Calculated properties

With mBEEF, we obtain for trigonal Fe2Co3Sn (space group P-3m1, no. 164) a magnetic moment of 1.8 μ_B/atom.
Calculations on orthorhombic CoAgPtNiAl4 (space group Pmmm, no. 47) with HSE12s (remark: doubtful: it relaxed to a cell whose proportions differ from the given one's by over 8%) yield a magnetic moment of 0.2 μ_B/atom.
With HSE06 hybrid DFT, we obtain for monoclinic NpSi (space group P21/m, no. 11) ((100)-plane biaxial strain: +4.5%) a magnetic moment of 0.0 μ_B/atom.
With r2SCAN meta-GGA, we obtain for cubic CrFe4Rh (space group F-43m, no. 216) ((001)-plane biaxial strain: +0.75%) a magnetic moment of 2.5 μ_B/atom.